Calculated properties

Q: What does RPBE-D3//r2SCAN+rVV10 give for BCl3 on the unhydroxylated clean wz-ZnO(10-10) surface (coverage 0.75 per nm², reacted: split into BCl2 (on O and Zn) and Cl (on Zn), 1 B-Cl bond opened) (remark: not checked against measurements; other products may be lower)?
A: The reactive adsorption energy E_ads vs. gas-phase adsorbate (more negative = stronger binding) is -2.69 eV.

Q: What does r2SCAN on r2SCAN+rVV10 geometries give for a P atom (bonded to 3 H, and to Ru of the surface) of intact adsorbed PH3 on Ru(0001), with a quarter layer of O in hcp hollows (2×2) (coverage 0.99 per nm²) (remark: at best metastable, as a reacted form is lower)?
A: The Q_Bader of P (ground state) is 1.58 e, the Bader charge of P with the core hole (hole charge included) is 0.28 e and the Bader electrons gained by the adsorbate upon core-hole creation (overestimates the charge transfer) is 0.73.

Q: What does PBEsol (partly with r2SCAN force constants) + T-matrix and Boltzmann transport give for a substitutional S impurity at the As site (S_{As}) in zinc-blende InAs (charge +1, no free-carrier scattering) (remark: the same calculation in r2SCAN missed its lab check on dopants that give free carriers; the defect's scattering is probably a little low; the host's gap nearly or wholly closes in this functional)?
A: The lattice thermal conductivity (LTC) with 1 × 10^17 defects/cm^3 at T = 300 K is 20.8 W/mK, the lattice thermal conductivity at 300 K for a defect concentration of 1 × 10¹⁸ cm⁻³ is 20.8 W/mK, the 300 K lattice thermal conductivity at a defect density of 1E19 cm-3 is 20.3 W/mK, the lattice thermal conductivity κ_L (300 K, 1e20 defects/cm³) is 17.5 W/mK and the lattice thermal conductivity κ_L (300 K, 1e21 defects/cm³) is 10.8 W/mK.

Q: What does PBEsol on rescaled r2SCAN geometries give for interstitial O (O_{i}) in cubic RuSi in Pm-3m, cubic (most stable site, O taken from H2O with release of H2) (remark: not checked against measurements)?
A: The solution energy without ZPE correction is 4.25 eV and the E_sol incl. r2SCAN ZPE is 4.05 eV.

Task: estimate the harmonic transition-state theory on rev-vdW-DF2 result for the reaction cyclo[CCH2CH2CHCHCH2CH2CH]* → cyclo[CCH2CH2CCHCH2CH2CH]* + H* on Ir(211) (remark: this method missed its lab check on barriers).
Answer: log10 k_fwd (s⁻¹) at 200 °C 11.1, log10 k_fwd (s⁻¹) at 300 °C 11.4, log10 k_fwd (s⁻¹) at 400 °C 11.6 and log10 of the reverse rate constant in s⁻¹ at 300 °C, per site at unit coverages 7.4

Q: What does r2SCAN+rVV10 with HSE06 band edges give for a substitutional Mo impurity at the Ge site (Mo_{Ge}) in cristobalite-like GeSe2 in I-42d, tetragonal (in the growth that favours it most, with chemical potentials relative to the elements of -1.42 eV for Mo and -0.06 eV for Ge) (remark: not checked against measurements)?
A: The formation energy at the VBM for charge state +2 is 1.19 eV, the formation energy at the VBM for charge state +1 is 1.22 eV, the formation energy at the VBM for charge state 0 is 2.13 eV, the formation energy at the VBM for charge state -1 is 3.78 eV, the formation energy at the VBM for charge state -2 is 5.55 eV and the formation energy at the VBM for charge state -3 is 7.97 eV.

Task: estimate the r²SCAN result for hexagonal SrNi3Ge2 in P6_3/mmc, hexagonal (remark: not checked against measurements).
Answer: electron-phonon interaction constant lambda 0.252, λ_tr along the a axis 0.266, transport electron-phonon coupling strength λ_tr for current along c 0.267 and logarithmic mean phonon energy, ω_log 13.2 meV

Q: What does rev-vdW-DF2 give for SiCl3N(CH3)2 on Si-terminated Mo5Si3(110) (remark: this method missed its lab check)?
A: The chemisorption or physisorption energy (negative if bound) is -0.59 eV and the ΔE_form against gas-phase CH4, NH3, SiH4, HCl and H2 is -1.68 eV.

Q: What does r²SCAN give for an O vacancy in amorphous InGaZnO4 (Fermi level at the conduction band minimum, against ½O2) (remark: a learned potential made the glass; not checked against measurements; some of its traps are shallow in r2SCAN, and may ionise in a larger cell)?
A: The std. dev. of formation energy over sites, q = 0 is 0.45 eV.

Task: estimate the rev-vdW-DF2 on r2SCAN+rVV10 geometries result for the reaction Si-CH3 + H2O → Si-OH + CH4 of one molecule with one Si-CH3 bond in Si36N22C28H54 model of a-SiCN:H at 39 at% H (at one 1.87 Å bond picked as typical, with the attacked Si bonded to 1 H and 3 C, and the leaving C to 3 H and 1 Si at angles of 105°, 113° and 114° to the bond) (remark: barely checked against measurements; the glass is a bond-switching model; probably about 0.2 eV too low, to judge by coupled cluster on molecules).
Answer: saddle-point energy (isolated molecule + pristine glass taken as zero) 1.95 eV and activation barrier ΔE‡ referenced to the molecule's most stable precursor state at the bond 2.36 eV

Q: What does scalar-relativistic MP2 give for an isolated pair of neutral Y and Tc atoms (lowest electronic state found, classical scattering by the repulsive part of the potential, by centre-of-mass energy) (remark: not checked against measurements; less sure, as one determinant describes the pair poorly; far from CCSD(T), as second order isn't enough)?
A: The MTCS at 100 eV is 4.47 Å², the MTCS at 300 eV is 3.00 Å², the MTCS at 1000 eV is 1.71 Å² and the MTCS at 3000 eV is 0.891 Å².

Task: estimate the LAK on r2SCAN geometries result for an O atom (bonded to 2 Ga and 1 Zn at 1.84 to 2.02 Å) in amorphous ternary oxide containing gallium and zinc in a mole ratio of 2 to 1 (defect-free, quenched sample 1) (remark: such values missed their lab check; a learned potential made the glass).
Answer: ¹⁷O NMR quadrupolar coupling parameter C_Q 4.82 MHz

Task: estimate the RPBE//rev-vdW-DF2 result for Al(N(CH3)2)2 adsorbed on Al-terminated RuAl(100) (remark: the same calculation in rev-vdW-DF2 missed its lab check).
Answer: formation energy referenced to solid Al and gas-phase CH4, NH3 and H2 3.63 eV

Q: What does GGA-PBEsol give for atomic site-swapping disorder in cubic PtAl in P2_13, cubic (long-range order parameter 0.75, where 1 is ordered and 0 random)?
A: The root-mean-square displacement of atoms from their ideal lattice positions is 0.26 angstrom and the largest principal strain against the perfect crystal at equal volume (in any cell, uncertain by up to 2 points) is 1.3 %.

Q: What does LAK on r2SCAN geometries give for an O atom (neighbours Ga at 1.92 Å (which has 4 O), In at 2.15 Å (5 O), Ga at 2.18 Å (5 O), In at 2.19 Å (5 O); 2.5 Å from the defect) at an O vacancy (charge +2; the missing O was bonded to 1 In and 2 Ga; nearest metals In at 2.2 Å, Ga at 2.7 Å, Ga at 2.8 Å, In at 3.3 Å and Ga at 3.5 Å) in amorphous InGaZnO_x (In/Ga/Zn molar ratio 1/4/1) (remark: such values missed their lab check; a learned potential made the glass; the sign means little, as η is near 1)?
A: The ¹⁷O NMR quadrupolar coupling parameter C_Q is -3.38 MHz and the electric field gradient asymmetry parameter is 0.91.

Q: What does PBEsol (partly with r2SCAN force constants) + T-matrix give for Pb on Al's site in wurtzite AlN in P63mc (charge +1) (remark: not checked against measurements; the defect's scattering is probably a little low; a weak resonance can come from the cell's size; from a small supercell, whose images affect the defect strongly)?
A: The resonance frequency for phonon scattering is 2.8 THz.

Task: estimate the r²SCAN result for F migration by the interstitial mechanism in ScAl in Pm-3m (at the highest saddle for diffusion in three dimensions, F next to 1 Al and 2 Sc).
Answer: Bader charge on F -1.00 e and fluorine atomic volume V from Bader partitioning 10.7 Å³

Q: What does r2SCAN+rVV10 give for an inhibitor layer of benzenethiol (bound by PhSH + OH* → C6H5S* + H2O) on amorphous HfO2 with 6.7×10¹⁴ OH/cm² (1.19 nm² cell, 0.8 molecules per nm²) (remark: one patch of a glass that a learned potential made)?
A: The vacuum-aligned highest occupied level of the slab is -5.87 eV and the lowest unoccupied state of the slab, referenced to vacuum is -1.88 eV.

Task: estimate the HSE06 on r2SCAN geometries result for a Ga atom (bonded to 5 O; 3.46 Å from the defect) at an O vacancy holding one H (charge -1; as H on metal; the missing O was bonded to 2 In, 1 Ga and 1 Zn; nearest metals In at 2.0 Å, In at 2.2 Å, Ga at 2.2 Å, Zn at 2.3 Å and Ga at 3.5 Å) in amorphous InGaZnO_x (In/Ga/Zn molar ratio 1/3/2) (remark: such values missed their lab check; a learned potential made the glass; metals trap two of the electrons, and in HSE06 such forms are almost never as stable as charge +1).
Answer: ⁷¹Ga QCC (C_Q) -14.5 MHz

Task: estimate the HSE result for an O vacancy with added N near the interface of monoclinic HfO2(001) on amorphous SiO2 (0.2 Å into the monoclinic HfO2 from interface 1) (remark: one site in one model).
Answer: total spin moment in charge state +2 1 Bohr magnetons, nearest-neighbor distance of the N atom, to O, charge state +2 1.36 angstrom, IAO atomic charge of N for the defect in charge state +2 -0.34 e and max. Hirshfeld spin per atom (N, q = +2) 0.64 Bohr magnetons

Task: estimate the GGA-PBEsol result for wurtzite-type AlN with magnesium substituted on 12.5% and hafnium on 12.5% of the cation sites (stress-free, one quasi-random Al36Mg6Hf6N48 cell) (remark: not checked against measurements).
Answer: a-axis lattice constant 3.217 angstrom and lattice parameter c 5.000 angstrom

Q: What does rev-vdW-DF2 on r2SCAN+rVV10 geometries give for the reaction Si-O + H2O → Si-OH + H-O of one molecule with one Si-O bond in amorphous SiO2 of low density (at one 1.63 Å bond picked as typical, with the attacked Si bonded to 4 O, and the leaving O to 2 Si at an angle of 127° to the bond) (remark: not checked against measurements; the glass is a bond-switching model)?
A: The ΔE(free molecule + empty glass → pre-reaction complex) is -0.43 eV.

Task: estimate the r²SCAN result for an N atom (bonded to 5 Ti at 2.03 to 2.13 Å; 3.5 Å from the defect's centre; in the electrode's outer plane against the amorphous HfO2) at Si on Hf's site (3.4 Å into the amorphous HfO2 from the electrode's outer plane) in a stack of metal-insulator-metal stack of amorphous HfO2 and amorphous SiO2 with TiN(001) electrodes (oxygen excess of 1.7 nm⁻²) (remark: one small model of the interface; includes a wider rearrangement of the stack).
Answer: topological (Bader) charge of N in the ground state -1.69 e

Task: estimate the detailed balance with unit sticking on optB88-vdW//rev-vdW-DF2 result for HN(CH3)2 adsorbed on the N-terminated (10-11) surface of ε-TaN (remark: the same calculation in rev-vdW-DF2 missed its lab check on binding energies).
Answer: log10 of the desorption rate constant in s⁻¹ at 200 °C -3.4, log10 of the desorption rate constant in s⁻¹ at 300 °C 0.0 and log10 of the desorption rate constant in s⁻¹ at 400 °C 2.5